Computed values

compound & space group & case & functional & remark & result \\
\hline
Ta2Ge & I4/mcm & (101) surface, 6.0 Å film & r2SCAN & - & work function 3.97 eV \\
Ti5Sb(100) & Cmmm, no. 65 & 12.0 Å thick film & PET-OMat-S (machine-learned potential) & - & surface energy 1.41 J/m² \\
MoVSe3Te & P3m1 & - & rev-vdW-DF2 & - & density of states within about 0.4 eV of the Fermi level 0.386 states/eV per atom; spin polarisation near the Fermi level -24.20 %; largest spin moment on one atom 0.844 μB \\
CuFeSe2 & P-42m, no. 111 & substitutional Mg impurity at the Cu site (Mg_{Cu}) (6-fold site), 1/8 substitution & r2SCAN+rVV10 & - & net spin moment of the cell 1 μB; largest spin moment on one atom 3.474 μB \\
IrCu(100) & C2/m, no. 12 & 10.7 Å thick film & r2SCAN+SOC & - & surface energy 1.91 J/m² \\
Ca4ZnCu5Al2 & Amm2 & - & PET-MAD-S 1.6 (machine-learned potential) & - & bulk modulus 58 GPa \\
BiFeAl2O6 & R3 & neutral O vacancy (3-fold site), 40-atom cell & r2SCAN & not the ground state; doubtful: a label or description may not fit the structure that was computed & mean outward shift of the defect site's first shell of neighbours 0.026 Å \\
MoPt2SiGe2 & Pmc21 & (110) surface, 9.9 Å film & HISS & - & density of states within about 0.2 eV of the Fermi level 0.274 states/eV per atom \\
Nb14WZn & P4/mmm & neutral Nb vacancy (site 4 of 5), 32-atom cell & r2SCAN & - & mean outward shift of the defect site's first shell of neighbours -0.090 Å; largest shift of a host atom 0.091 Å \\
FrNa2Li2CuP2 & C2/m, no. 12 & - & PET-MAD-S 1.6 (machine-learned potential) & - & formation energy -0.47 eV per atom \\
Cs2RuF2IBr3 & Fmm2 & - & optB88-vdW & - & net magnetic moment 0.22 μB per atom \\
InAl4As3Sb2(100) & C2, no. 5 & 18.8 Å thick film & MVS & - & ionization potential 5.49 eV \\
ScAgAs2(101) & P4/nmm, no. 129 & 10.7 Å thick film & PBEsol & - & surface energy 1.19 J/m² \\
HfRh2Al5(100) & I4/mmm, no. 139 & 8.1 Å thick film & optPBE-vdW & - & density of states within about 0.2 eV of the Fermi level 0.588 states/eV per atom \\
FeCu8(001) & I4/mmm, no. 139 & 5.3 Å thick film & r2SCAN & not the ground state; doubtful & spin polarisation near the Fermi level -11.62 % \\
CdZn4S5 & Imm2, no. 44 & - & SOGGA & doubtful: it includes the strain energy of another functional's geometry & formation energy -0.72 eV per atom \\
delta-Pd2Al3 & - & substitutional Co impurity at the Pd site (Co_{Pd}), 1/18 substitution & SOGGA & doubtful: the average over energy may be far from the value at the Fermi level itself, and can even change the other way & density of states within about 0.4 eV of the Fermi level 0.248 states/eV per atom \\
Pt7AlGe2(100) & I4/mmm, no. 139 & 4.0 Å thick film & LDA & doubtful: it includes the strain energy of another functional's geometry & surface energy 2.19 J/m² \\
SbAsS3 & Pnma, no. 62 & substitutional Se impurity at the S site (Se_{S}) (2-fold site), 1/24 substitution & r2SCAN+D3(BJ) & - & lattice constant a 11.34 Å; lattice constant b 3.738 Å; lattice constant c 11.33 Å; mean distance from the doped site to its 2 nearest neighbours 2.636 Å; change in volume per atom 1.940 % \\
K2UO4(001) & I4/mmm, no. 139 & 13.2 Å thick film & HSE12 & doubtful: the k-points may have missed a band edge, or a crossing of bands & calculated band gap 4.65 eV \\
Pt2NiCu5(11-20) & R3m, no. 160 & 5.3 Å thick film & r2SCAN & - & calculated band gap 0.00 eV \\
TaPt3Ni(001) & C2/c, no. 15 & 6.7 Å thick film & PBEsol & - & surface energy 2.24 J/m² \\
RuIrCu(101) & P4/nmm, no. 129 & 10.4 Å thick film & SG4 & - & calculated band gap 0.00 eV \\
TaFeCo4 & F-43m, no. 216 & - & PBEsol & - & density of states within about 0.4 eV of the Fermi level 1.276 states/eV per atom; spin polarisation near the Fermi level -53.24 %; largest spin moment on one atom 2.596 μB \\
Ca2CoIn8 & P4/mmm, no. 123 & neutral In vacancy (V_{In}) (site 1 of 3), 33-atom supercell, referenced to the pure elements & BEEF-vdW & doubtful: it includes the strain energy of another functional's geometry & formation energy 0.57 eV \\
TiNb5Rh4Cu4Al2 & Fmm2, no. 42 & - & LDA & - & density of states within about 0.4 eV of the Fermi level 0.739 states/eV per atom \\
RhPt5Pd4(110) & P4/mmm, no. 123 & 7.8 Å thick film & r2SCAN+SOC & - & density of states within about 0.2 eV of the Fermi level 1.497 states/eV per atom \\
Au4Ag5In(100) & C2/m, no. 12 & 14.5 Å thick film & r2SCAN+D3(BJ)-ATM & - & surface energy 1.29 J/m² \\
TaNb3W4 & Pmmm, no. 47 & - & r2SCAN & - & density of states within about 0.4 eV of the Fermi level 0.721 states/eV per atom \\
CoCuAl2 & Fm-3m, no. 225 & neutral Co vacancy (V_{Co}), 32-atom supercell, referenced to the pure elements & PBEsol & - & formation energy 0.86 eV \\
fergusonite LuNbO4(010) & C2/c, no. 15 & 10.8 Å thick film & rev-vdW-DF2 & - & ionization potential 7.39 eV \\
MgI2 & P3m1, no. 156 & freestanding sheet, 1 ML & r2SCAN+D3(BJ) & - & ionization potential 6.74 eV \\